Computed values

- GeOSr3 in #194: r2SCAN+rVV10 formation energy -1.6 eV/atom
- AlGa4La2LuO12 in #73: DFT-r2SCAN formation energy -2.9 eV/atom
- H6Na2O6Sn in #148: r2SCAN+rVV10 formation energy -1.5 eV/atom
- AlAu2Be2Cu2Ir2 in #139: DFT-r2SCAN formation energy -0.4 eV/atom
- Ho3Pt2 in R-3: DFT-r2SCAN formation energy -1.2 eV/atom
- CdCuLiSe4Si in #82: HSEsol formation energy -0.7 eV/atom
- AsNa in #14: r2SCAN+rVV10 formation energy -0.5 eV/atom [observed: AsNa (P212121): formation enthalpy -96.2 kJ/mol, or -0.499 eV/atom (single crystal, 298.15 K)]
- TeSO6 in C2/m: DFT-r2SCAN formation energy -1.0 eV/atom